anatase polymorph of TiO2 with 1 O-site vacancy and substitution of 2 Ti by La per 8 formula units, most stable of the configurations tested, unstressed, P1 space group, axes in the ideal anatase setting with a ≤ b by LDA (remark: the same calculation in r2SCAN+rVV10 missed its lab check; the anatase cell is probably only metastable; the anatase cell is partly reconstructed) → soft-mode frequency along b 521 cm-1, soft-mode frequency along c 585 cm-1, soft-mode share of the ionic permittivity along b 0.12, soft-mode share of the ionic permittivity along c 0.14